Simulation summary

LaInSe2 (Pm) by r2SCAN => ΔH_f -1.60 eV atom⁻¹
Ag2CuIn (P3m1, no. 156) by r2SCAN => mean Fermi velocity ⟨v_F⟩ 11.18 10⁵ m/s